open-framework silicon (Si24) (space group Cmcm, no. 63) by r²SCAN => directional harmonic mean hole mass ⟨1/m_h*⟩⁻¹ 0.297 m0 [experiment: Si (Fd-3m): hole mass 0.537 m_e]
C10H8I2N2Ni (space group C2/c, no. 15), at the lattice parameters of C10H8I2N2Pt by TASK (remark: doubtful) => directional harmonic mean hole mass ⟨1/m_h*⟩⁻¹ 7.318 m0
Al2Ga5Sb7 (space group I-4m2, no. 119), -1.2% uniaxial deformation along [001] by GGA-PBEsol => directional harmonic mean hole mass ⟨1/m_h*⟩⁻¹ 0.059 m0, energy difference ΔE with respect to the unstrained lattice 0.767 meV atom⁻¹, uniaxial stress σ (positive in tension) -0.661 GPa
NaS4Sn2Y (space group P2/m, no. 10) by GGA-PBEsol => directional harmonic mean hole mass ⟨1/m_h*⟩⁻¹ 0.369 m0
Br2ClCs3 (space group P-3m1, no. 164) by r²SCAN (remark: doubtful) => directional harmonic mean hole mass ⟨1/m_h*⟩⁻¹ 2.346 m0
BiNb2O10Ta (space group Cm, no. 8), under an applied pressure of 8 GPa by GGA-PBEsol => directional harmonic mean hole mass ⟨1/m_h*⟩⁻¹ 1.841 m0
Mg2Cd5STe6 (space group Cm), +2% uniaxial strain along [010] by GGA-PBEsol => directional harmonic mean hole mass ⟨1/m_h*⟩⁻¹ 0.443 m0, energy difference ΔE with respect to the unstrained lattice 1.478 meV atom⁻¹, uniaxial stress σ (positive in tension) 0.773 GPa
Ca2Cu2O2S2Zn (space group I4/mmm, no. 139) by mBJ => directional harmonic mean hole mass ⟨1/m_h*⟩⁻¹ 0.780 m0
AuNa3Te2 (space group I4_132, no. 214), +3.6% uniaxial deformation along [111] by GGA-PBEsol (remark: doubtful) => directional harmonic mean hole mass ⟨1/m_h*⟩⁻¹ 1.973 m0
Cd3Hg2Se4Te (space group R3m, no. 160) by HSE06 (remark: doubtful: the gap is so narrow that the bands may be inverted) => directional harmonic mean hole mass ⟨1/m_h*⟩⁻¹ 0.147 m0
HfPt2Se5Te (space group Cm) by BEEF-vdW => directional harmonic mean hole mass ⟨1/m_h*⟩⁻¹ 0.692 m0
MgBe2S3 (space group Cc) by GGA-PBEsol => directional harmonic mean hole mass ⟨1/m_h*⟩⁻¹ 0.610 m0, optical transition energy (median) 6.942 eV
carbon dioxide (CO2) (space group P4_2/mnm, no. 136) by PBEsol+D3(BJ) (remark: doubtful) => directional harmonic mean hole mass ⟨1/m_h*⟩⁻¹ 3.605 m0
Cl3CsIIn2Tl (space group Cm, no. 8) by HISS (remark: doubtful) => directional harmonic mean hole mass ⟨1/m_h*⟩⁻¹ 1.129 m0
CaS2C2O6F6 (space group R-3) by r2SCAN+D3(BJ) (remark: doubtful) => directional harmonic mean hole mass ⟨1/m_h*⟩⁻¹ 5.540 m0
alpha-quartz germania, +1.5% [1-100] uniaxial strain, lateral dimensions fixed by GLLB-SC (remark: doubtful) => directional harmonic mean hole mass ⟨1/m_h*⟩⁻¹ 4.518 m0
Ba2LaO6Sb (space group Fm-3m, no. 225), at the lattice parameters of Ba2DySbO6 by HSE06 (remark: doubtful) => directional harmonic mean hole mass ⟨1/m_h*⟩⁻¹ 0.965 m0
BaCaMg4P4 (space group Cmmm) by GGA-PBEsol (remark: doubtful) => directional harmonic mean hole mass ⟨1/m_h*⟩⁻¹ 0.461 m0
InO4ScZn (space group R3m, no. 160), under biaxial strain of -2% in the (0001) plane by revTPSS => directional harmonic mean hole mass ⟨1/m_h*⟩⁻¹ 1.605 m0
CdMgS2 (space group I-42d) by WC => directional harmonic mean hole mass ⟨1/m_h*⟩⁻¹ 0.497 m0
BrClH2O2PbSr (space group P3m1, no. 156) by LDA => directional harmonic mean hole mass ⟨1/m_h*⟩⁻¹ 1.826 m0
β-vanadium(V) oxide, under biaxial strain of +2% in the (001) plane by LDA (VWN) => directional harmonic mean hole mass ⟨1/m_h*⟩⁻¹ 2.145 m0
CaTiO3 (space group I4/m) by GGA-PBEsol (remark: doubtful) => directional harmonic mean hole mass ⟨1/m_h*⟩⁻¹ 3.953 m0
AgCl2F4FrSn (space group C2, no. 5), under biaxial strain of +1.6% in the (001) plane by r²SCAN (remark: doubtful) => directional harmonic mean hole mass ⟨1/m_h*⟩⁻¹ 6.412 m0